Simulation summary

crystal	system	method	mean sum of IAO partial charges on the outer water molecules [e]
[Co(OH)2(H2O)4] species in an aqueous medium	octahedral, quartet	ωB97M-V/SMD//B3LYP-D4 with 12 explicit outer waters	-0.15